Computed values

Task: estimate the HSE06 result for the (010) surface of CdZn2Te3 (space group Imm2) (19.7 Å film).
Answer: calculated band gap 2.1 eV

Q: What does LDA give for La₃Ag₂Zn (space group P4/mmm) (remark: doubtful: it includes the strain energy of another functional's geometry)?
A: The formation energy is -0.2 eV/atom.

Q: What does r²SCAN give for a substitutional Re impurity at the Mn site in WMn₄Al (space group F-43m) (1-in-16 replacement) (remark: doubtful)?
A: The net spin moment of the cell is 18.62 μB.

Q: What does LDA give for a (11-20)-oriented surface of Mg₂YCu₂Ge₂ (space group R-3m) (6.3 Å thick film) (remark: doubtful: it includes the strain energy of another functional's geometry)?
A: The surface energy is 1.3 J/m2.

Task: estimate the PET-OMAD-S (machine-learned potential) result for Mg₆Pd₈SbAs (space group P2/m).
Answer: transverse speed of sound in a polycrystal 1.873 km/s and elastic Debye temperature 251.0 K

Task: estimate the r²SCAN result for a substitutional Pt impurity at the Ir site (next to 6 Al, 2 Ir and 3 Ta) in TaIrAl (space group P-62m) (1-in-9 replacement).
Answer: density of states within about 0.4 eV of the Fermi level 0.405 states/eV per atom

Task: estimate the rVV10 result for a neutral Ga-on-In antisite defect (next to 1 In and 3 Se) in In₂GaSe₃ (space group C2/m) (36-site supercell).
Answer: calculated widest gap near the Fermi level 0.672 eV and calculated gap between filled and empty levels 0.672 eV

Task: estimate the CHGNet 0.3.0 (machine-learned potential) result for a (11-20)-oriented surface of CaMg₂AsSb (space group P3m1) (13.5 Å thick film).
Answer: surface energy 0.4 J/m2

Task: estimate the HSE06 result for a neutral Pd vacancy in half-Heusler TiPdGe (pure-element reservoirs, 48-atom supercell) (remark: doubtful: it includes the strain energy of another functional's geometry).
Answer: formation energy 2.7 eV

Task: estimate the PBEsol result for a (110)-oriented surface of Fe₃Co₂Ni (space group P4mm) (6.9 Å thick film).
Answer: work function 4.7 eV

Task: estimate the r²SCAN result for a (110)-oriented surface of Y₃AuZn₂ (space group P4/mmm) (7.5 Å thick film).
Answer: surface energy 1.2 J/m2

Task: estimate the r2SCAN+rVV10 result for a neutral Mo vacancy (site 1 of 3) in Mo₃VSe₄Te₄ (space group P3m1) (36-site supercell).
Answer: mean outward shift of the defect site's first shell of neighbours 0.006 Å and largest shift of a host atom 0.216 Å

Q: What does r2SCAN+D3(BJ)+SOC give for a (100)-oriented surface of Bi₂SSe₂ (space group Pnma) (11.5 Å thick film)?
A: The ionization potential is 5.5 eV.

Task: estimate the PBEsol result for the (0001) surface of NpCl3 (space group P63/m) (10.5 Å film).
Answer: largest spin moment on one atom 3.749 μB

Q: What does vdW-DF2 give for a substitutional W impurity at the Ca site in fluorite CaF₂ (1-in-8 replacement)?
A: The calculated widest gap near the Fermi level is 4.596 eV and the calculated gap between filled and empty levels is 0.095 eV.
Measurements on undoped CaF2 (Fm-3m) find a band gap of 12.6 eV.

Task: estimate the MACE-MPA-0 (machine-learned potential) result for Sc₆Sn₂O (space group P-3m1).
Answer: shear modulus (Hill average) 44.63 GPa, Young's modulus (Hill average) 112.3 GPa, elastic constant C11 138.9 GPa, elastic constant C12 56.93 GPa, elastic constant C13 39.22 GPa and elastic constant C33 149.6 GPa

Task: estimate the LDA result for a (100)-oriented surface of UGeTe (space group I4/mmm) (8.1 Å thick film).
Answer: density of states within about 0.2 eV of the Fermi level 2.852 states/eV per atom, spin polarisation near the Fermi level 80.95 % and largest spin moment on one atom 2.051 μB

Q: What does PBEsol give for a neutral N interstitial in AuAg3 (space group I4/mmm) (32-atom cell) (remark: doubtful)?
A: The density of states within about 0.4 eV of the Fermi level is 0.313 states/eV per atom.

Task: estimate the AM05 result for a (010)-oriented surface of ordered In₀.₅Al₀.₅N (space group Pna2₁) (6.6 Å thick film).
Answer: ionization potential 5.3 eV

Task: estimate the AM05 result for a (010)-oriented surface of In₄GaP₄As (space group Imm2) (4.1 Å thick film).
Answer: electron affinity 3.7 eV

Task: estimate the HSE06 result for a (010)-oriented surface of Mg₆SSe₅ (space group C2/m) (11.5 Å thick film).
Answer: mean distance to the nearest neighbour 2.586 Å, distance between the film's outermost nuclei 9.849 Å and shortest distance between two atoms 2.457 Å

Q: What does r²SCAN give for a substitutional Cl impurity at the As site in chalcopyrite MgSiAs₂ (space group I-42d) (dopant: Cl, 3.12%) (remark: doubtful: the cell's symmetry or starting geometry may have kept it from a lower structure)?
A: The net spin moment of the cell is 2 μB and the largest spin moment on one atom is 0.304 μB.

Task: estimate the r²SCAN result for Sc₃RuCo₂Sn₃ (space group P-62m) (remark: doubtful: it includes the strain energy of another functional's geometry).
Answer: formation energy -0.5 eV/atom

Task: estimate the r2SCAN+D3(BJ) result for Ti₄SiN₂ (space group Cmcm).
Answer: density of states within about 0.4 eV of the Fermi level 0.484 states/eV per atom

Task: estimate the HSE06 result for the (100) surface of YPd2Ga (space group Pnma) (7.3 Å film).
Answer: work function 4.2 eV

Task: estimate the PBEsol result for a substitutional Sb impurity at the Zn site (site 3 of 7) in MgZn₇S₇Te (space group P1) (1-in-14 replacement).
Answer: substitution energy 2.9 eV

Q: What does HISS give for the (100) surface of Cd2Hg2ZnSe5 (space group I-4m2) (8.5 Å film)?
A: The ionization potential is 6.2 eV.

Q: What does r2SCAN+SOC give for a (110)-oriented surface of CaYAuGe (space group F-43m) (7.5 Å thick film)?
A: The work function is 3.5 eV.

Task: estimate the r2SCAN+rVV10 result for Pb₈Sn₄S₉BrSe₂ (space group P1) (middle pair) (remark: doubtful: it includes the strain energy of another functional's geometry).
Answer: interaction energy of the pair (negative for attraction) 0.515 eV

Q: What does PET-OMAD-S (machine-learned potential) give for a (100)-oriented surface of Mg₂HfGa₅ (space group I4/mmm) (10.0 Å thick film)?
A: The surface energy is 0.9 J/m2.

Task: estimate the MACE-MPA-0+D3(BJ) (machine-learned potential) result for a neutral Se vacancy (site 3 of 7) in Hf3SnSSe7 (space group P3m1) (36-atom cell, from the pure elements).
Answer: formation energy 3.2 eV

Task: estimate the HSE06 result for a neutral Pd vacancy (next to 11 Au and 1 Pd) in Pd₃Au₈ (space group C2/m) (supercell of 33 atoms, under gold-rich conditions) (remark: doubtful: it includes the strain energy of another functional's geometry).
Answer: formation energy 0.6 eV